Calculated properties

| formula | system | method | remark | C_Q(¹¹⁵In) [MHz] | EFG tensor asymmetry |
|---|---|---|---|---|---|
| a-InGaZnO₄ (cooling rate 270 K/ps) | In atom (bonded to 5 O; 3.29 Å from the defect) at interstitial H (charge -1; as a hydroxyl; nearest metals Zn at 2.4 Å, Zn at 2.5 Å, Ga at 2.5 Å, Zn at 2.9 Å and Zn at 3.1 Å) | DFT-r2SCAN | such values missed their lab check, which had only other elements; a learned potential made the glass; metals trap two of the electrons, and in HSE06 such forms are almost never as stable as charge +1 | 224 | 0.42 |